Calculated properties

Within RPBE, a Cl dopant on a S site paired with a N dopant on a S site in molybdenite (MoS2) (space group P63/mmc) (2H, expt. lattice, q = 0, defect point group C_3v) is found to have an average distance between the defect N atom and 3 neighboring Mo atoms of 2.004 Å.